formula; symmetry; functional; formation enthalpy [eV per atom]
hexagonal Nb₂ZrC; P6₃/mmc; PBE; -0.34